At the r2SCAN+rVV10 level, a substitutional Tl impurity at the Al site (12-fold site) in Fe<sub>5</sub>Al<sub>8</sub> in I-43m (1 in 16) (remark: doubtful: it includes the strain energy of another functional's geometry) shows a ΔE<sub>sub</sub> of 2.57 eV.
According to mBEEF, NbFeP in Pnma has a formation energy from the elements of -0.80 eV/atom.
At the r2SCAN level, the (100) facet of Fe<sub>4</sub>Pt<sub>4</sub>Ni in I4/mmm (8.1 Å film) shows an electron work function of 4.66 eV.
At the MACE-MPA-0 (machine-learned potential) level, neutral Au on the Cu site (next to 4 Au and 8 Cu) in AuCu<sub>3</sub> in Pmmm (32-atom cell, Au-rich) shows an E<sub>form</sub> of 0.12 eV.
At the PET-OMat-S (machine-learned potential) level, the (111) surface of MgPt3 in Pm-3m (9.0 Å film) shows a surface energy γ of 1.39 J m⁻².
At the HSE06 level, a (101) film of CaCoSb2 (about 8 Å thick (on the ordered crystal's own axes)) (remark: doubtful) shows a maximum site-projected spin moment of 1.745 Bohr magnetons.
At the mBEEF level, Re substituting for V in tetragonal zircon BiVO4 in I41/amd (1 in 6) shows a total magnetization of the cell of 1.999 Bohr magnetons and a maximum site-projected spin moment of 1.288 Bohr magnetons.
At the PBEsol level, the (100) facet of Sc<sub>2</sub>SbSe in Pnma (13.5 Å film) shows a mean density of states in a window of roughly ±0.2 eV centred on E<sub>F</sub> of 0.582 states/eV per atom.
At the PBEsol level, the (001) surface of InGa2AlO6 in C2/c (10.4 Å film) shows an ionization energy of 6.71 eV.
At the AM05 level, the (100) facet of YFeSi in P4/nmm (6.0 Å film) shows a magnetic moment per atom of 0.38 μ_B/atom.
According to r2SCAN, the (100) facet of YFe<sub>2</sub>BSi in I4mm (7.4 Å film) has a mean density of states in a window of roughly ±0.2 eV centred on E<sub>F</sub> of 0.376 states/eV per atom, a spin polarization ratio near the Fermi energy of 43.94 % and a maximum site-projected spin moment of 2.605 Bohr magnetons.
According to PET-OMat-S (machine-learned potential), the (11-20) facet of RbAuTe in P6<sub>3</sub>/mmc (7.0 Å film) has a surface energy γ of 0.13 J m⁻².